Computed values

- tetragonal PdLaGe₂Si (space group I4mm, tetragonal): DFT-r2SCAN atomic volume 19.6 A^3/atom
- hexagonal Ni-In-Sn compound Ni₆InSn (space group P-6m2, hexagonal): DFT-PBEsol lowest zone-centre optic mode frequency (negative when imaginary) 95.97 cm-1, phonon contribution to the basal-plane electrical resistivity at 300 K 21.46 micro-ohm cm, phonon-limited resistivity along the c axis at 300 K 11.33 micro-ohm cm, λ_ep 0.118, electronic MFP λ_e (T = 300 K) 14.84 nm
- orthorhombic Ru-Zn-Al compound Ru₃ZnAl₄ (space group Pmmm, orthorhombic): DFT-PBEsol atomic volume 13.4 A^3/atom
- PtRh (space group P4/mmm): DFT-PBEsol intrinsic resistivity at 300 K 6.1 micro-ohm cm
- trigonal CoCs₂S₂F (space group P-3m1, trigonal), [0001] axis strained uniaxially by +0.75%: DFT-r2SCAN static dielectric constant ε_0 10.9
- rhombohedral Pt-Cu compound Pt₃Cu₂ (space group R-3m, rhombohedral), under 4 GPa pressure: DFT-r2SCAN lattice parameter a 2.703 angstrom, unit-cell parameter c 32.55 angstrom, mass per unit volume 17.23 g cm⁻³, mean NN distance 2.618 angstrom, shortest Cu nearest-neighbour distance 2.614 angstrom, longest Cu–neighbour distance in the first coordination sphere 2.703 angstrom
- tetragonal vanadium tantalum niobium carbide VTa₂NbC₄ (space group P4/mmm, tetragonal), lattice parameters set to TiTa₂NbC₄ values: DFT-HSE06 calculated energy band gap 0.00 eV
- Zr2SSeTe2 (space group Pm): r2SCAN+D3(BJ) (remark: without LO-TO splitting) highest optical phonon frequency at Γ 288 cm-1
- SbLaO3 (space group R3m): HISS conduction-band effective mass 0.70 m₀
- cubic cesium strontium iridium hydride CsSrIrH₆ (space group F-43m, cubic): mBEEF atomic volume 15.7 A^3/atom
- hexagonal cesium yttrium thallium sulfide CsY₂TlS₄ (space group P-6m2, hexagonal), lattice parameters set to CsY₂TlSe₄ values: B3PW91 calculated energy band gap 3.11 eV
- rhombohedral ordered GeS₀.₂₅Te₀.₇₅ (space group R-3m, rhombohedral): PET-OMAD-S (machine-learned potential) atomic volume 23.9 A^3/atom